Calculated properties

With r2SCAN, we obtain for hawleyite (cadmium monosulfide) ([001] axis strained uniaxially by +2%) a theoretical density of 4.713 g cm⁻³, a mean nearest-neighbour distance of 2.548 Å, a shortest center-to-vertex distance in the Cd coordination polyhedron of 2.548 Å, a maximum first-shell Cd–neighbour separation r$_{max}$ of 2.548 Å and an average Poisson strain of -0.851 %. Experiment gives unstrained CdS (β, zincblende, F-43m) a density of 4.87 g/cm³.
With r2SCAN, we obtain for Ru$_3$TiAl$_2$ (P-3m1) a polycrystalline longitudinal sound velocity of 6.822 km/s, a speed of sound (shear waves, polycrystal) of 3.765 km/s and an elastic Debye temperature θ$_D$ of 522.5 K.
With r²SCAN+D3(BJ)-ATM, we obtain for Cd$_2$SiTe$_4$ (I-42m) a min. optical phonon freq. at Γ (imag. as negative) of 43.66 1/cm, a ⟨ε$_∞$⟩ of 7.433, an orientationally averaged refractive index in the long-wavelength limit of 2.726 and a birefringence n$_∥$ − n$_⊥$ relative to the optic axis of -0.006.
Calculations on Au$_3$InSnBi (R3) (applied [11-20]–[1-100] shear of +1.8%) with PET-OMAD-S (machine-learned potential) yield an E$_{strained}$ − E$_{unstrained}$ of 0.221 meV/atom and a shear component of the stress tensor of 0.162 GPa.
With HSE06, we obtain for tetragonal strontium tungsten oxide a calculated smallest direct gap of 5.483 eV.
Calculations on 1T-tantalum(IV) selenide (P-3m1) ([11-20] axis strained uniaxially by +0.8%) with r²SCAN+D3(BJ) yield a min. optical phonon freq. at Γ (imag. as negative) of 152.6 1/cm.
With MACE-MPA-0 (machine-learned potential), we obtain for PbNbNO2 (I4cm) (remark: doubtful: it relaxed to a cell whose proportions differ from the given one's by over 8%) a V/N of 14.1 A^3/atom.
Calculations on NaAuO$_2$ (sodium aurate) (Cmcm) with HSE06 yield a cell parameter a of 3.696 Å, a length of lattice vector b of 11.25 Å, a c lattice constant of 5.865 Å, a theoretical density of 6.860 g cm⁻³ and a mean nearest-neighbour distance of 2.086 Å.